DFT results

At the DFT-PBEsol level, the neutral Fe_S defect in iron arsenide sulfide (FeAsS) in P21/c (36-atom cell) shows a mean outward shift of the defect site's first shell of neighbours of 0.017 Å and a largest shift of a host atom of 0.069 Å. At the DFT-r2SCAN level, the neutral V_O defect (site 1 of 3) in Hf3SnO8 in Immm (24-atom cell) shows a mean outward shift of the defect site's first shell of neighbours of -0.040 Å and a largest shift of a host atom of 0.655 Å.